chalcopyrite copper aluminium ditelluride | PBEsol, with HSE06's band energies | weighted mobility of holes 130 cm²/(V s) | basal-plane hole mobility (tetragonal, trigonal or hexagonal crystal) 370 cm²/(V s)